r2SCAN with semicore states run on InGaZnO4 (amorphous), O atom (bonded to 3 In and 1 Zn at 1.87 to 2.60 Å), defect-free, quenched sample 2 (remark: such values missed their lab check; a learned potential made the glass; the sign means little, as η is near 1) finished: ¹⁷O QCC (C_Q) = 1.30 MHz